Calculated properties

According to binary-encounter-Bethe (BEB) theory on G0W0 levels//ωB97X-D3(BJ), gaseous Sn(CH2tBu)Cl3 (name: trichloro(neopentyl)tin) (remark: not checked against measurements) has an electron energy at which the ionization cross section peaks of 70 eV. At the PBEsol on HSE06 geometries level, a defect pair of Al substituting for Hf and W substituting for Hf in monoclinic hafnium dioxide (P2<sub>1</sub>/c, monoclinic) (charge 0, spin 1/2, about C1 symmetry, nucleus: W with 7 O at 1.93 to 2.20 Å, part of the defect and with the most spin) (remark: transition-metal guests' couplings missed their lab check; much of the isotropic part may be the PAW potential's error; the PAW potential made test molecules' isotropic parts too large; the orbital term is left out, and may be large; the isotropic part lacks core polarization) shows an isotropic component of the ¹⁸³W hyperfine interaction of -112 MHz. According to PBEsol ΔSCF on r2SCAN+rVV10 geometries, a surface Ti atom (bonded to 4 O, and to O of the adsorbate; 1.5 Å below the adsorbate-free surface's top heavy atom) beside reacted acetone (turned into C3H7O2 (with OH from the slab, on Ti)) on hydroxylated anatase TiO2(001), with 4.7 terminal OH per nm² (coverage 0.78 per nm²) (remark: the real surface's full reconstruction is left out; other products may be lower; less sure for a transition metal in a compound) has a Ti 2p3/2 BE shift from the substrate signal of -0.32 eV. At the RPBE//r2SCAN+rVV10 level, the reaction Ga* + 3 F* + 2 H(Me2amd)(g) → Ga vacancy + GaF(Me2amd)2(g) + 2 HF(g) (Me2amd = N,N'-dimethylacetamidinate) at a top Ga atom (originally bonded to 5 F) on a-GaF<sub>3</sub> (1.39 nm² surface cell) (remark: r2SCAN+rVV10 missed its lab check on which materials etch; one site of one small amorphous model) shows an energy of the overall reaction per atom removed of 1.66 eV.